| formula | symmetry | case | theory | result |
|---|---|---|---|---|
| hexagonal InAlS3 | P6_3/mmc | - | DFT (r2SCAN) | mean electron effective mass 0.19 m_e |
| ordered Sn0.5Ge0.5Se | - | two-dimensional structure | DFT (LDA) | computed smallest direct gap 0.811 eV |
| monoclinic CuSbCl4 | P2/m | - | DFT (LDA) | elastic Debye temperature 195.4 K |
| trigonal PbMgSeTe | P3m1 | - | HSE06@PBE | computed smallest direct gap 1.853 eV |
| Cu3Au-type TiPt3 | - | - | SevenNet-l3i5 (machine-learned potential) | formation energy -0.87 eV/atom |
| rhombohedral ordered LiTa0.5Nb0.5O3 | R-3 | [11-20]–[1-100] shear strain: +1.12% | DFT-PBE | energy relative to the unstrained cell 0.455 meV/atom; shear stress 1.199 GPa |
| Sb4SeTe5 | P1 | - | DFT (r2SCAN) | computed band gap 0.26 eV |
| orthorhombic AgH2OCl | Cmcm | - | DFT-PBEsol | density 4.061 g/cm³; mean distance to the nearest neighbour 1.497 Å; lattice constant a 7.751 Å; lattice constant b 8.396 Å; lattice constant c 8.109 Å; mean distance from the Ag site to its 2 nearest neighbours 2.386 Å |